Calculated properties

a regular Si-Si bond with added OH near the interface of Si4O5N2 on Si(001) (1.0 Å into the Si from interface 1) was studied in r²SCAN (remark: one site in one model; a metastable level in HSE06; a lower structure may be missing; its rebonding leaves an atom further out short of a bond; the defect moves or rebonds away from this site; the same calculation in HSE06 missed its lab check), where its transition level above valence band of Si (0/-1) equals 0.02 eV.
Within r²SCAN+rVV10 on rev-vdW-DF2 geometries, an ordered monolayer of the carboxylic acid C9H18O2 (R-COOH → RCOO* + ½ H2, R = octyl) on bare Al(111) (4.84 molecules per nm², 1 per cell) (remark: not checked against measurements) is found to have a work function of the uncoated surface of 4.21 eV.